ωB97X-D3(BJ) predicts that the gas-phase protolysis PtH(MeCp)(CH3)2 + H2 → PtH2(MeCp)(CH3) + CH4 has a reacting Pt-C bond length in reactant 1 of 2.06 Å, a Pt–C Mayer bond order in the first reactant (reacting bond) of 0.92, a q(Pt) (Hirshfeld, reactant 1) of 0.41 e, a reacting H–H bond distance in reactant 2 of 0.76 Å and a Mayer bond order of the reacting H–H bond in the second reactant of 1.00.
ωB97X-D3(BJ) predicts that the Pt(CH2CHCH2)2 + SiCl(CH3)3 → Pt(CH2CHCH2)Cl + Si(CH2CHCH2)(CH3)3 TS (ligand exchange, gas phase) (reaction step 1 of 2 on the singlet potential energy surface) has a r(Pt–C) of the scissile bond of 2.09 Å, a Mayer bond index of the Pt-C bond that the reaction cleaves of 0.84, a r(Si–Cl) of the scissile bond of 2.28 Å, a Mayer bond index of the Si-Cl bond that the reaction cleaves of 0.74, a platinum–chlorine distance for the bond that the reaction forms of 2.38 Å and a Mayer bond order of the Pt–Cl bond formed in the reaction of 0.41.